[r2SCAN] Cu6Sn5 in C2/c, η′-phase structure, axes b < c < a, β = 98°, in shear on (100) along [010], other stresses relaxed (remark: not checked against measurements; earlier instabilities weren't tested): engineering shear strain at peak shear stress = 19 %
[RPBE] Mo5Si3 (pentamolybdenum trisilicide) in I4/mcm, W5Si3-type crystal, [1-11] shear loading on (110), cell otherwise free to relax (remark: not checked against measurements): engineering shear strain at peak shear stress = 23.4 %
[r2SCAN] AuAl2 (purple gold) in Fm-3m, CaF2-type, under pure shear stress on (111) along [11-2] (remark: not checked against measurements; in r2SCAN an instability sets in before the peak): engineering shear strain at peak shear stress = 24.5 %
[RPBE] CdTe (cadmium(II) telluride) in F-43m, sheared along [1-10] on (110), cell otherwise free to relax (remark: not checked against measurements; in r2SCAN an instability sets in before the peak): engineering shear strain at peak shear stress = 56 %
[r2SCAN] SrF2 (strontium difluoride) in Fm-3m, CaF2-type, under pure shear stress on (001) along [100] (remark: not checked against measurements; in r2SCAN an instability sets in before the peak): engineering shear strain at peak shear stress = 42 %
[PBEsol] ZnS (zinc(II) sulfide) in P63mc, wurtzite, (0001)[1-100] shear, all other stress components relaxed (remark: not checked against measurements): engineering shear strain at peak shear stress = 28 %
[RPBE] ZrO2 (zirconium oxide) in Pca21, polar orthorhombic, shortest axis b and longest a, shear system (001)[010], other five stress components relaxed (remark: not checked against measurements; the crystal gives way abruptly): engineering shear strain at peak shear stress = 8.8 %
[PBEsol] RhAl in Pm-3m, in shear on (110) along [1-11], other stresses relaxed (remark: not checked against measurements): engineering shear strain at peak shear stress = 28 %
[PBEsol] AuSn in P63/mmc, NiAs-type crystal, [2-1-10] shear loading on (0001), cell otherwise free to relax (remark: not checked against measurements; in r2SCAN an instability sets in before the peak): engineering shear strain at peak shear stress = 22.8 %
[PBEsol] SiO2 (silicon dioxide) in P41212, α-cristobalite, shear on (001) along [010], other stresses relaxed (remark: not checked against measurements; the functionals may not fail in the same way; the crystal gives way abruptly): engineering shear strain at peak shear stress = 4.4 %
[RPBE] PtAl2 (platinum dialuminide) in Fm-3m, CaF2-type, under pure shear stress on (111) along [11-2] (remark: not checked against measurements; in r2SCAN an instability sets in before the peak): engineering shear strain at peak shear stress = 31.5 %
[RPBE] TiSi2 (titanium disilicide) in Cmcm, C49 (a < c < b), (010)/[001] shear system, other stresses relaxed (remark: not checked against measurements): engineering shear strain at peak shear stress = 17.5 %
[PBEsol] CuZn in Pm-3m, sheared along [1-11] on (110), cell otherwise free to relax (remark: not checked against measurements; so low a stress is rough, and there may be a later peak): engineering shear strain at peak shear stress = 4.9 %
[PBEsol] Co (cobalt metal) in Fm-3m, sheared along [-1-12] on (111), cell otherwise free to relax (remark: not checked against measurements; the functionals may not fail in the same way; in PBEsol an instability sets in before the peak): engineering shear strain at peak shear stress = 24.5 %
[RPBE] CuBe in Pm-3m, sheared along [-1-11] on (112), cell otherwise free to relax (remark: not checked against measurements; the structure may change to another form before the highest stress): engineering shear strain at peak shear stress = 28 %
[PBEsol] CdSe (cadmium(II) selenide) in F-43m, sheared along [1-10] on (111), cell otherwise free to relax (remark: not checked against measurements): engineering shear strain at peak shear stress = 31.5 %
[PBEsol] GaP (gallium(III) phosphide) in F-43m, sheared along [1-10] on (111), cell otherwise free to relax (remark: not checked against measurements): engineering shear strain at peak shear stress = 28 %